We ran r2SCAN+rVV10 on GaN with the flat-layer hexagonal structure, held unbuckled (at its own relaxed lattice constants) and found that its volume per cation site is 22.22 Å³ and its c/a ratio is 1.428. We ran ωB97M(2)//PBE0-D3(BJ) on the gas-phase reaction BCl2(OiPr) → BHCl2 + Me2CO (remark: not checked against measurements) and found that its activation enthalpy at 298 K (one step) is 211.2 kJ/mol. When the reaction SnCl4 → SnCl3* + Cl* on clean Ge(100)-p(2×2) with buckled dimers (1.28 nm² periodic slab, gas held at 10 Pa) is calculated with transition-state theory on optB88-vdW//r2SCAN+rVV10 (remark: r2SCAN+rVV10 missed its lab check on sticking probabilities; a lower path may exist; an upper limit; no saddle was found; with estimated vibrations), the log10 of the net rate per site in s⁻¹, ignoring competing reactions (150 °C) is 4.2, the log10 of the net rate per site in s⁻¹, ignoring competing reactions (250 °C) is 4.2, the log10 of the net rate per site in s⁻¹, ignoring competing reactions (350 °C) is 4.1 and the log10 of the net rate per site in s⁻¹, ignoring competing reactions (450 °C) is 4.1. We ran RPBE//rev-vdW-DF2 on CHNH2/θ-CuAl2(001) (Al-terminated) (remark: the same calculation in rev-vdW-DF2 missed its lab check) and found that its formation energy (against CH4(g), NH3(g) and H2(g)) is 0.99 eV. When the reaction Zn(C2H5)(acac)* → Zn(acac)* + C2H5* on Ni(111) (acac: acetylacetonate) is calculated with optB88-vdW//rev-vdW-DF2 (remark: the same calculation in rev-vdW-DF2 missed its lab check; no saddle, as the path falls straight to the products), the energy of the proposed path's top above the adsorbed reactant is 0.42 eV and the energy of the proposed path's top relative to the gas-phase reactant is -1.57 eV. When a B atom (bonded to 3 F, and to O of the surface) of intact adsorbed BF3 on amorphous SiO2 with 4.1 OH groups/nm² (coverage = 0.69/nm2) is calculated with r2SCAN ΔSCF on r2SCAN+rVV10 geometries (remark: not checked against measurements; one small patch, and a learned potential made the glass; the surface is metastable, as it has a lower form; at best metastable, as a reacted form is lower), the core-level B 1s binding-energy shift (relative to B bonded to 3 F in gaseous BF3) is -2.21 eV, the initial-state part of the B 1s shift (relative to B bonded to 3 F in gaseous BF3) is -0.52 eV and the final-state (screening) part of the B 1s shift (relative to B bonded to 3 F in gaseous BF3) is -1.69 eV. When an In atom (with a share of the trapped electrons; neighbours O at 2.12, 2.16, 2.22 and 2.35 Å; nearest metal In at 2.86 Å; 1.89 Å from the defect) at an O vacancy (charge 0; the missing O was bonded to 3 In; nearest metals In at 1.5 Å, In at 1.9 Å, In at 2.9 Å, In at 3.5 Å and In at 3.7 Å) in a-InGaZnO (In:Ga:Zn = 4:1:1) is calculated with r2SCAN (remark: not checked against measurements; a learned potential made the glass; the structure isn't a minimum in HSE06; with the core hole its sign may differ), the initial-state In 1s binding-energy shift (relative to its element's mean in the defect-free film) is 0.43 eV and the initial-state In 1s binding-energy shift (relative to the same atom without the defect) is 0.37 eV. We ran LAK + Boltzmann transport with a constant mean free path on NiRhAs in P4/nmm (r2SCAN structure) (remark: not checked against measurements) and found that its transverse orbital magnetoresistance Δρ/ρ (averaged over three axes, with field times mean free path at 100 T nm) is 1.2 %, its transverse orbital magnetoresistance Δρ/ρ (averaged over three axes, with field times mean free path at 1000 T nm) is 42 %, its longitudinal orbital magnetoresistance Δρ/ρ (averaged over three axes, with field times mean free path at 100 T nm) is 1.3 % and its longitudinal orbital magnetoresistance Δρ/ρ (averaged over three axes, with field times mean free path at 1000 T nm) is 28 %. When an O vacancy near the interface of amorphous Al2O3 on bixbyite In2O3(001) (0.1 Å into the bixbyite In2O3 from interface 2, total charge 0, reaction: the O vacancy + H2 → 2 H on its cations) is calculated with RPBE (remark: one path at one site in one model; may include a change elsewhere in the stack; more than one step, with one saddle converged; not checked against measurements), the forward barrier is 0.65 eV and the reverse barrier is 1.37 eV. When a Ga atom (bonded to 4 O; 3.43 Å from the defect) at an O vacancy holding one H (charge +1; as H on metal; the missing O was bonded to 4 In; nearest metals In at 2.2 Å, In at 2.3 Å, In at 2.5 Å, In at 2.5 Å and Ga at 3.5 Å) in amorphous InGaZnO4 of low density (5.53 g/cm³) is calculated with r2SCAN (remark: such values missed their lab check; a learned potential made the glass; the sign means little, as η is near 1), the quadrupole coupling C_Q of ⁷¹Ga is 12.3 MHz and the field-gradient asymmetry η is 0.90. We ran r2SCAN on Ge replacing Si at the 90° Lomer dislocation in cubic Si in No. 227 (Burgers vector 1/2⟨110⟩, line along ⟨110⟩, glide plane (001), core structure: 5/7 ring, one defect per 15.4 Å of line) (remark: the crystal between the cell's cores is strongly sheared) and found that its distance from Ge to its nearest atom (in the bulk, charge 0) is 2.39 Å, its Löwdin charge of Ge (in the bulk, charge 0) is -0.08 e and its relaxation volume (in the bulk, charge 0) is 2.2 Å³. When one Sn adatom on free-standing monolayer 1T-PtSe2 with one Pt vacancy (adsorption site on approach from below) is calculated with r2SCAN+rVV10 (remark: the atom pulls one of the sheet's from its place), the Bader charge of Sn is 0.78 e, the Hirshfeld moment of Sn is 0.16 μB, the net spin moment is 2 μB and the shortest Sn-Pt distance is 2.70 Å.